Simulation summary

We ran r2SCAN+rVV10//rev-vdW-DF2 on the reaction Ti(N(CH3)2)(Cp)* → Ti(N(CH3)2)* + (Cp)* on Si-terminated C49-TiSi2(021) (axes a < c < b) (remark: the same calculation in rev-vdW-DF2 missed its lab check) and found that its reaction barrier measured from the adsorbed reactant is 1.64 eV.
When SiH<sub>2</sub>OH(a) → SiHOH(a) + H(a) on the Mo(111) facet is calculated with RPBE//rev-vdW-DF2, the reaction barrier measured from the adsorbed reactant is 0.25 eV.
When Br atom transfer from adsorbed SiH<sub>2</sub>Br<sub>2</sub> to the Si-terminated (112) surface of tetragonal WSi<sub>2</sub>, leaving SiH<sub>2</sub>Br* is calculated with RPBE//rev-vdW-DF2 (remark: the reactant is unbound in this method, so this means little), the reaction barrier measured from the adsorbed reactant is 0.25 eV.
When the reaction CH3N* → CH3* + N* on Si-terminated TaSi2(10-12) is calculated with RPBE//rev-vdW-DF2 (remark: the surface itself rearranges), the reaction barrier measured from the adsorbed reactant is 1.76 eV.
When the dissociation step *CH<sub>2</sub>CH(CH)O → *CH<sub>2</sub>CHO + *CH on the (111) facet of Ir is calculated with r2SCAN+rVV10//rev-vdW-DF2 (remark: the same calculation in rev-vdW-DF2 missed its lab check), the reaction barrier measured from the adsorbed reactant is 0.37 eV.
When *NiF<sub>2</sub> → *NiF + *F on the Ni/Si-terminated NiSi(111) facet is calculated with r2SCAN+rVV10//rev-vdW-DF2 (remark: the same calculation in rev-vdW-DF2 missed its lab check; the saddle has no imaginary mode on a rigid slab; the surface itself rearranges; the barrier may be too low, as DFT didn't follow the whole path), the reaction barrier measured from the adsorbed reactant is 0.20 eV.
When the reaction AlH* → Al* + H* on Al-terminated γ-TiAl(110) is calculated with rev-vdW-DF2 (remark: this method missed its lab check), the reaction barrier measured from the adsorbed reactant is 0.98 eV.
We ran r2SCAN+rVV10//rev-vdW-DF2 on CH<sub>3</sub>N(CH)CHCN(CH<sub>2</sub>)CH<sub>3</sub>(a) → CH<sub>3</sub>N(C)CHCN(CH<sub>2</sub>)CH<sub>3</sub>(a) + H(a) on the Co(0001) facet (remark: the same calculation in rev-vdW-DF2 missed its lab check; its magnetic state may differ from rev-vdW-DF2's) and found that its reaction barrier measured from the adsorbed reactant is 0.75 eV.
When the decomposition of adsorbed SiCl<sub>3</sub>N(C(CH<sub>3</sub>)(NCH(CH<sub>3</sub>)<sub>2</sub>))(CH(CH<sub>3</sub>)<sub>2</sub>) to adsorbed SiCl<sub>2</sub>N(C(CH<sub>3</sub>)(NCH(CH<sub>3</sub>)<sub>2</sub>))(CH(CH<sub>3</sub>)<sub>2</sub>) and an adsorbed chlorine atom on the silicon-terminated (111) surface of NiSi<sub>2</sub> is calculated with rev-vdW-DF2 (remark: this method missed its lab check; a lower, chelated state may have been missed; the saddle is mainly another motion than the bond's breaking), the reaction barrier measured from the adsorbed reactant is 0.67 eV.
When BHCl(a) → BH(a) + Cl(a) on the Cu(111) facet is calculated with rev-vdW-DF2 (remark: this method missed its lab check), the reaction barrier measured from the adsorbed reactant is 0.48 eV.
We ran r2SCAN+rVV10//rev-vdW-DF2 on the reaction AlH2(Me-amd)* → AlH(Me-amd)* + H* on Al/Rh-terminated RhAl(110) (Me-amd: N,N'-dimethylacetamidinate) (remark: the same calculation in rev-vdW-DF2 missed its lab check) and found that its reaction barrier measured from the adsorbed reactant is 0.05 eV and its saddle-point energy with respect to the gaseous reactant is -3.84 eV.
When *SiH<sub>2</sub>Cl → *SiHCl + *H on the Co/Si-terminated CoSi<sub>2</sub>(110) facet is calculated with r2SCAN+rVV10//rev-vdW-DF2 (remark: the same calculation in rev-vdW-DF2 missed its lab check), the reaction barrier measured from the adsorbed reactant is 0.17 eV.
We ran RPBE//rev-vdW-DF2 on *Al(CH<sub>3</sub>)F → *Al(CH<sub>3</sub>) + *F on the Al/Co-terminated CoAl(110) facet and found that its reaction barrier measured from the adsorbed reactant is 0.62 eV.
When the reaction Nb(N(CH3)2)* → Nb(CH3NCH2)* + H* on Si-terminated NbSi2(10-12) is calculated with optB88-vdW//rev-vdW-DF2 (remark: the same calculation in rev-vdW-DF2 missed its lab check; the barrier may be too low, as DFT didn't follow the whole path), the reaction barrier measured from the adsorbed reactant is 1.06 eV.
When F transfer from adsorbed SiHF<sub>2</sub> to the Mo/Si-terminated tetragonal MoSi<sub>2</sub>(110) surface to give SiHF* and F* is calculated with rev-vdW-DF2 (remark: this method missed its lab check), the reaction barrier measured from the adsorbed reactant is 0.71 eV.
When CHCH<sub>2</sub>CHC(a) → CCH<sub>2</sub>CHC(a) + H(a) on the Rh(211) facet is calculated with optB88-vdW//rev-vdW-DF2 (remark: the same calculation in rev-vdW-DF2 missed its lab check), the reaction barrier measured from the adsorbed reactant is 0.58 eV.
We ran optB88-vdW//rev-vdW-DF2 on *SiH<sub>2</sub>F → *SiH<sub>2</sub> + *F on Mo<sub>5</sub>Si<sub>3</sub>(110) (Si-terminated) (remark: the same calculation in rev-vdW-DF2 missed its lab check) and found that its reaction barrier measured from the adsorbed reactant is 1.17 eV.
We ran r2SCAN+rVV10//rev-vdW-DF2 on the reaction AlH2(Me-amd)* → AlH(Me-amd)* + H* on Al-terminated RuAl(100) (Me-amd: N,N'-dimethylacetamidinate) (remark: the same calculation in rev-vdW-DF2 missed its lab check) and found that its reaction barrier measured from the adsorbed reactant is 1.35 eV and its saddle-point energy with respect to the gaseous reactant is -1.38 eV.
We ran RPBE//rev-vdW-DF2 on the reaction cyclo[C(CH(CH3)2)CHCHC(CH3)(O)CHCH]* → cymene* + O* on Ru(10-15) (cymene: p-cymene) and found that its reaction barrier measured from the adsorbed reactant is 0.20 eV.
We ran rev-vdW-DF2 on the reaction WO(C2H4)Cl3* → WOCl3* + C2H4* on W(110) (remark: this method missed its lab check; a bond is so stretched that an adsorbate may be little more than its pieces; the barrier may be far too high, as the path may not begin at the reactant's lowest pose; only an estimate, as no saddle converged) and found that its reaction barrier measured from the adsorbed reactant is 1.25 eV.
When *N(CH<sub>3</sub>)<sub>2</sub> → *CH<sub>3</sub>NCH<sub>2</sub> + *H on Al<sub>3</sub>Ti(110) (Al-terminated) is calculated with RPBE//rev-vdW-DF2, the reaction barrier measured from the adsorbed reactant is 1.48 eV.
When the reaction Cu(acac)* → Cu(CH3C(O)CHC(CH2)O)* + H* on Al-terminated θ-CuAl2(001) (acac: acetylacetonate) is calculated with rev-vdW-DF2 (remark: this method missed its lab check; the surface itself rearranges), the reaction barrier measured from the adsorbed reactant is 1.42 eV.
We ran rev-vdW-DF2 on *CH<sub>2</sub>N → *HCN + *H on the Hf/N-terminated HfN(100) facet (remark: this method missed its lab check; the program warned about an electronic state) and found that its reaction barrier measured from the adsorbed reactant is 0.59 eV.
We ran optB88-vdW//rev-vdW-DF2 on the reaction Ti(CH3CH(CH3)O)2N* → Ti(CH3CH(CH3)O)2* + N* on N/Ti-terminated TiN(100) (remark: the same calculation in rev-vdW-DF2 missed its lab check) and found that its reaction barrier measured from the adsorbed reactant is 2.80 eV.
We ran RPBE//rev-vdW-DF2 on the reaction NH2NH* → NHNH* + H* on Ni(111) and found that its reaction barrier measured from the adsorbed reactant is 1.36 eV.
When *(CH<sub>3</sub>)<sub>3</sub>CN → *CH<sub>3</sub>C(CH<sub>2</sub>)(CH<sub>3</sub>)N + *H on Al<sub>3</sub>Ta(110) (Al-terminated) is calculated with optB88-vdW//rev-vdW-DF2 (remark: the same calculation in rev-vdW-DF2 missed its lab check), the reaction barrier measured from the adsorbed reactant is 1.96 eV.
When the elementary step CCCCC* → CCCC* + C* on Mo<sub>3</sub>Si(110) with Si termination is calculated with rev-vdW-DF2 (remark: this method missed its lab check; the barrier may be far too high, as the path may not begin at the reactant's lowest pose), the reaction barrier measured from the adsorbed reactant is 1.39 eV.
When *CH<sub>3</sub>NCH<sub>2</sub>CH<sub>2</sub>N → *CH<sub>2</sub>NCH<sub>2</sub>CH<sub>2</sub>N + *H on the Al/Ni-terminated NiAl(110) facet is calculated with rev-vdW-DF2 (remark: this method missed its lab check), the reaction barrier measured from the adsorbed reactant is 1.12 eV.
When the formation of NH<sub>2</sub>* and adsorbed atomic carbon from CNH<sub>2</sub>* on silicon-terminated IrSi(011) in the b < a < c cell setting is calculated with optB88-vdW//rev-vdW-DF2 (remark: the same calculation in rev-vdW-DF2 missed its lab check), the reaction barrier measured from the adsorbed reactant is 1.27 eV.
When SiHN(CH<sub>3</sub>)<sub>2</sub>(ads) → N(CH<sub>3</sub>)<sub>2</sub>(ads) + SiH(ads) on PtSi(011) with Si termination, axes b < a < c is calculated with r2SCAN+rVV10//rev-vdW-DF2 (remark: the same calculation in rev-vdW-DF2 missed its lab check), the reaction barrier measured from the adsorbed reactant is 0.69 eV.
When ligand dissociation Sc(N(CH<sub>3</sub>)<sub>2</sub>)* → Sc* + N(CH<sub>3</sub>)<sub>2</sub>* on the mixed Al/Sc-terminated (111) face of Al<sub>3</sub>Sc is calculated with RPBE//rev-vdW-DF2, the reaction barrier measured from the adsorbed reactant is 1.22 eV.
When dissociation of adsorbed CH<sub>3</sub>CH into adsorbed CH<sub>3</sub>C and an adsorbed H atom on Si-terminated MnP-type RhSi(011) (axes b < a < c) is calculated with r2SCAN+rVV10//rev-vdW-DF2 (remark: the same calculation in rev-vdW-DF2 missed its lab check), the reaction barrier measured from the adsorbed reactant is 1.29 eV.